DFT results

| formula | space group | system | theory | result |
|---|---|---|---|---|
| Ruddlesden-Popper Ba2SnO4 | I4/mmm | +0.5% uniaxial strain along [001] | r2SCAN | calculated VBM–CBM gap 3.40 eV |
| iridium trioxide (IrO3) | #182 | - | r2SCAN | lattice parameter along the a axis 4.719 Å; c lattice constant 4.336 Å; calculated density 9.539 g cm⁻³; mean nearest-neighbour distance 1.902 Å |